Simulation summary

Bi2Pd in Pa-3, Pb_Bi center, 1 in every 16 substituted | rev-vdW-DF2 (remark: doubtful: it includes the strain energy of another functional's geometry) | substitutional energy: 0.20 eV
Zn2SiO4 in I-42d, Mo substituting for Si, 1 in 6 | hybrid DFT (HSE06) | substitutional energy: 4.91 eV
Sr2TaN3 in C2/c, As_N center (site 1 of 4), 1 in every 12 substituted | SCAN (remark: doubtful: it includes the strain energy of another functional's geometry) | substitutional energy: 1.85 eV
calcium orthostannate in Pbam, As_O center (4-fold site), 1 in every 16 substituted | hybrid DFT (HSE06) | substitutional energy: 6.41 eV
Pt9AlSn2 in P4/mmm, Co_Pt center (site 3 of 4), 1 in every 36 substituted | r²SCAN+rVV10 (remark: doubtful: it includes the strain energy of another functional's geometry) | substitutional energy: 0.56 eV
Ag6InSn in P-6m2, Bi substituting for Sn, 1 in 6 | r²SCAN+SOC (remark: doubtful: it includes the strain energy of another functional's geometry) | substitutional energy: 0.44 eV
MgCu2-type PuAl2, La_Pu center, 1 in every 16 substituted | PET-OMat-S (machine-learned potential) | substitutional energy: -0.05 eV
Au2CuIn2Sn in P-4m2, Pd_Cu center, 1 in every 4 substituted | r²SCAN+SOC (remark: doubtful: it includes the strain energy of another functional's geometry) | substitutional energy: -0.58 eV